compound & system & theory & remark & mean bond length of Cl bound to 1 cation (at the face with the higher vacuum level) [Å] & mean Bader charge of Cl bound to 1 cation (at the face with the higher vacuum level) [e] & ⟨M–O⟩ bond length of 2-coordinated O at the higher-vacuum-level termination [angstrom] & ⟨q$_{Bader}$⟩ of O bound to 2 cations at the higher-E$_{vac}$ surface [e] & ⟨M–O⟩ bond length of 3-coordinated O at the higher-vacuum-level termination [angstrom] & ⟨q$_{Bader}$⟩ of O bound to 3 cations at the higher-E$_{vac}$ surface [e] \\
\hline
a free-standing (111) film of 5 cation layers cut from monoclinic (P21/c) Hf0.5Zr0.5O2 & Hf and Zr in alternate planes, with 1 HCl taken up on each face per 49 Å² cell & r2SCAN+rVV10 & not checked against measurements; sensitive to the arrangement of H & 2.50 & -0.68 & 2.01 & -1.28 & 2.13 & -1.32 \\